[HSE06] Ga4InP2Sb3 (space group Imm2) (remark: doubtful: it includes the strain energy of another functional's geometry): E_mix (ref. In5P2Sb3 and Ga5P2Sb3, both Imm2) = 14.24 meV atom⁻¹